Within PBEsol, an Au dopant on an Al site (12-fold site) in epsilon-Fe₅Al₈ (1 out of 16) is found to have a density of states N(E) averaged over approximately EF ± 0.4 eV of 0.545 states/eV per atom, a spin polarization around the Fermi energy of -36.55 % and a maximum atom-resolved spin moment of 1.916 Bohr magnetons. Within TASK, neutral antisite Ga on the Sb sublattice (site 5 of 5) in Ga₂Al₅As₂Sb₅ in R3m, No. 160 (42-atom simulation cell) is found to have a calculated widest band gap in the vicinity of the Fermi level of 0.721 eV and a calculated HOMO-LUMO gap of 0.000 eV. Fe3RhCo2 in P4/mmm was studied in PET-OMat-S (machine-learned potential), where its B0 equals 173 GPa. The (101̄1) surface of Ta₆Al₇ in R3̄m, No. 166 (thickness t = 4.4 Å) was studied in r2SCAN, where its nearest-neighbor distance averaged over all atoms equals 2.594 angstrom, its extent of the slab's atomic coordinates along the surface normal equals 3.681 angstrom and its min. internuclear distance equals 2.493 angstrom. Within MACE-MPA-0 (machine-learned potential), CoPt₄Cu₅ in P1̄, No. 2 is found to have a lowest optical phonon frequency at Γ (imaginary shown as negative) of 71.62 cm⁻¹. A (100) surface slab of AlB₂P₂As (slab thickness of about 9 Å, surface indexed in the ordered cell) was studied in HSE06, where its calculated band-gap energy equals 0.00 eV. WRh₈ in I4/mmm, No. 139 was studied in r2SCAN+D3(BJ), where its volume per atom equals 13.7 Å^3/atom. Within PBEsol, a Hf dopant on a Ta site (site 2 of 2) in SrTa₄O₁₁ in P6₃22, No. 182 (1 out of 8) (remark: doubtful: the moment doesn't fit the electron count, so bands are partly filled on this k-mesh) is found to have a net spin magnetisation per cell of 0.799 Bohr magnetons and a maximum atom-resolved spin moment of 0.090 Bohr magnetons. The (001) surface of orthorhombic LaYO3 in Pnma (11.7 Å film) was studied in WC (remark: doubtful: it includes the strain energy of another functional's geometry), where its γ_surf equals 1.24 J m⁻². An In dopant on a Zn site (site 1 of 2) in Zn₂SnSiAs₄ in I4̄, No. 82 (1 out of 8) was studied in PET-OMat-S (machine-learned potential), where its substitution energy equals 0.46 eV. Sc₂NbZn in P4/mmm, No. 123 was studied in mTASK, where its density of states N(E) averaged over approximately EF ± 0.4 eV equals 0.712 states/eV per atom. Ta₃In in P4/mmm, No. 123 was studied in PBEsol, where its volume per atom equals 18.3 Å^3/atom. Within GAM, Si substituting for In (site 1 of 3) in In5Sn3 in P4/mmm (1 in 20) is found to have a density of states N(E) averaged over approximately EF ± 0.4 eV of 0.491 states/eV per atom. A neutral vacant Ba site (14-fold site) in Ba₄Ag₂O in P2₁/m, No. 11 (vs. pure elements, 28 atoms/cell) was studied in PET-OMat-S (machine-learned potential), where its formation energy equals 1.46 eV. The (101̄0) surface of Pt₂PdTe₆ in P3̄1m, No. 162 (thickness t = 12.1 Å) was studied in HSE12s, where its density of states N(E) averaged over approximately EF ± 0.2 eV equals 0.380 states/eV per atom. Within vdW-DF-cx, Sn2PtS6 in C2/m (remark: doubtful: it includes the strain energy of another functional's geometry) is found to have a ΔEf of -0.53 eV atom⁻¹. Within LDA, a neutral Sc vacancy in Mg2Sc6C in Fm-3m (36-atom cell, from the pure elements) (remark: doubtful: it includes the strain energy of another functional's geometry) is found to have a formation energy of 2.64 eV. The (0 0 1) surface of Mg₈Bi in I4/mmm, No. 139 (thickness t = 8.9 Å) was studied in HSEsol+SOC (remark: doubtful), where its density of states N(E) averaged over approximately EF ± 0.2 eV equals 0.435 states/eV per atom. Within r2SCAN, Y₃RuIn₃Ge₂ in P6̄2m, No. 189 is found to have a ΔEf of -0.74 eV atom⁻¹. Pb substituting for Si in Pd5Si in Cmcm (1 in 6) was studied in HSEsol, where its density of states N(E) averaged over approximately EF ± 0.4 eV equals 0.442 states/eV per atom. Rb₂ReFCl₅ in I4mm, No. 107 was studied in r2SCAN+D3(BJ), where its maximum atom-resolved spin moment equals 1.610 Bohr magnetons. The (112̄0) surface of SnGe₄S₂Te₃ in R3m, No. 160 (thickness t = 4.1 Å) was studied in PBEsol, where its γ_surf equals 0.25 J m⁻². The (1 1 0) surface of YScAgZn in F4̄3m, No. 216 (thickness t = 4.9 Å) was studied in AM05, where its density of states N(E) averaged over approximately EF ± 0.2 eV equals 1.062 states/eV per atom. The (001) surface of Pd2Te in I4/mmm (12.3 Å film) was studied in r2SCAN+rVV10, where its γ_surf equals 1.45 J m⁻². Within HSE06, the (001) surface of BeTl2GeTe4 in I-42m (13.1 Å film) is found to have a valence band maximum below the vacuum level of 5.08 eV. A nanosheet of CoCrS₂Br₂ in P2₁/m, No. 11 (number of layers: 2) was studied in HSE03, where its total magnetic moment per atom equals 0.50 μB per atom. Within PBEsol, the (1 1 0) surface of Mg₂La₃Ag in P4/mmm, No. 123 (thickness t = 11.0 Å) is found to have an E_vac − EF of 3.07 eV. Within mTASK, the (100) surface of BeCdSe2 in Pmn21 (9.7 Å film) is found to have a valence band maximum below the vacuum level of 6.10 eV. Sr₂IrZn in R3m, No. 160 was studied in PBEsol, where its ΔEf equals -0.26 eV atom⁻¹. Within SevenNet-0 (machine-learned potential), Li2TaO3 in C2/m is found to have a lowest optical phonon frequency at Γ (imaginary shown as negative) of 81.48 cm⁻¹. Within PBEsol+DMFT, a Bi dopant on a Ga site in Mn₂CoGa in F4̄3m, No. 216 (1 out of 8) is found to have a largest persistent d-electron local moment in the paramagnet of 3.389 Bohr magnetons and a largest instantaneous d-shell magnetic moment of 3.582 Bohr magnetons. Within optPBE-vdW, a (0001) film of Fe7Ni2 (about 7 Å thick ({111} on the underlying cubic axes)) is found to have a total magnetic moment per atom of 2.20 μB per atom.